Task: estimate the r²SCAN+rVV10 result for BiSbSeS3 [C2/m].
Answer: net magnetic moment μ 0.00 μB/atom

Task: estimate the r2SCAN result for Ni5Al6O14 [P2/m].
Answer: V/N 9.3 Å3/atom

Q: What does r²SCAN+rVV10 give for KGe2Si5Sb [R3m]?
A: The V/N is 23.9 Å3/atom.

Q: What does the Boltzmann equation for a metal (r²SCAN, scaled by Ziman's formula, with PBEsol's spin-orbit correction) give for Hf4C3 [Cmmm] (spin-orbit: if heavy)?
A: The phonon-limited resistivity at 77 K from the Ziman formula (r2SCAN, including any spin-orbit correction) is 3.43 μΩ cm.

Q: What does r2SCAN give for Ca2SmRh [P3m1] (remark: 4f moments left out)?
A: The net magnetic moment μ is 0.00 μB/atom.

Task: estimate the r2SCAN result for Cd4OS3(1 2 0) surface [Pmn21].
Answer: surface formation energy 0.47 J m⁻²

Q: What does anisotropic Eliashberg theory in r²SCAN give for Ti3S4 [P63/m] (spin-orbit: if heavy)?
A: The anisotropic Eliashberg Tc (r2SCAN, with any spin-orbit correction) is 0.0 K.

Q: What does r²SCAN+U give for AgCu3O2 [R-3m] (temperature: 300)?
A: The largest eigenvalue of κ_lat (r2SCAN+U, phonon BTE, T = 300 K) is 3.26 W/m-K, the average κL at room temperature without isotope scattering (r2SCAN+U, phonon BTE) is 2.50 W/m-K, the four-phonon scattering fraction for heat-carrying modes at room temperature from the Boltzmann transport equation with r2SCAN+U is 20.8 %, the phonon mean free path at 50% cumulative lattice thermal conductivity at room temperature (BTE, r2SCAN+U) is 5.6 nm, the lattice thermal conductivity along the a axis at room temperature from the Boltzmann transport equation with r2SCAN+U is 2.10 W/m-K and the lattice thermal conductivity along the b axis at room temperature (BTE, r2SCAN+U) is 2.10 W/m-K.